Simulation summary

Formula; Symmetry; System; expt.; Functional; Remark; Result
ZrNi7Si8; #65; -; -; PBE; -; electronic density of states near the Fermi level (within about 0.4 eV) 0.442 states/eV per atom
ordered PtS0.75Se1.25; #156; -; -; rev-vdW-DF2; -; electronic density of states near the Fermi level (within about 0.4 eV) 0.256 states/eV per atom
TaRuS4; #14; P = 10 GPa; -; LDA; -; electronic density of states near the Fermi level (within about 0.4 eV) 0.471 states/eV per atom
FeNi2; Fmmm; -; -; PBE; -; "electronic density of states near the Fermi level (within about 0.4 eV) 0.981 states/eV per atom; spin polarisation near the Fermi level -56.02 %; highest spin magnetic moment among all atomic sites 2.701 μ_B"
TaMo3S6Se2; #6; (001) biaxial strain, ε = -2%; -; GFN1-xTB (tight binding); -; electronic density of states near the Fermi level (within about 0.4 eV) 0.344 states/eV per atom
TaRuN2; P-6; -; -; PBE; -; electronic density of states near the Fermi level (within about 0.4 eV) 0.657 states/eV per atom
TiNbO4; #51; -0.75% strain applied along the [010] axis; -; r2SCAN; doubtful: the average over energy may be far from the value at the Fermi level itself, and can even change the other way; electronic density of states near the Fermi level (within about 0.4 eV) 0.599 states/eV per atom
Co9Cu5; #156; (0001) biaxial strain, ε = -2.4%; -; r2SCAN; -; "electronic density of states near the Fermi level (within about 0.4 eV) 0.661 states/eV per atom; spin polarisation near the Fermi level -59.78 %; highest spin magnetic moment among all atomic sites 1.917 μ_B"
Cr3Se4; C2/m; spins ferromagnetic; Cr3Se4 (C2/m): ordered moment = 4 μB (for Cr, 4.2 K, Cr I site); LDA; -; "electronic density of states near the Fermi level (within about 0.4 eV) 0.602 states/eV per atom; spin polarisation near the Fermi level 25.29 %; highest spin magnetic moment among all atomic sites 2.788 μ_B"
V2InO4; #227; in the V2AlO4 lattice; -; PBEsol; -; "electronic density of states near the Fermi level (within about 0.4 eV) 0.603 states/eV per atom; spin polarisation near the Fermi level 30.13 %; highest spin magnetic moment among all atomic sites 1.143 μ_B"
W2F5; #15; in the Cr2F5 lattice; -; r2SCAN; doubtful: a missing or small moment may come from starting with too little spin, or none; electronic density of states near the Fermi level (within about 0.4 eV) 0.827 states/eV per atom
MoVSn2Se8; P2/m; at 6 GPa; -; LDA; -; electronic density of states near the Fermi level (within about 0.4 eV) 0.545 states/eV per atom
Be2Cr; #194; -2.4% (10-10) biaxial strain, out-of-plane dimension fixed; -; PBEsol; doubtful; electronic density of states near the Fermi level (within about 0.4 eV) 0.363 states/eV per atom
ordered PtS0.2Se1.2Te0.6; #156; (0001) biaxial strain, ε = -0.5%; -; rev-vdW-DF2; -; "electronic density of states near the Fermi level (within about 0.4 eV) 0.366 states/eV per atom; E_strained − E_unstrained 0.549 meV atom⁻¹; average of the two in-plane principal stresses (tension taken as positive) -0.815 GPa"
Ta2NbMoSe8; #44; -; -; optB88-vdW; doubtful; electronic density of states near the Fermi level (within about 0.4 eV) 0.585 states/eV per atom
La2Ni8GaCu; #187; -; -; LDA; doubtful; electronic density of states near the Fermi level (within about 0.4 eV) 0.755 states/eV per atom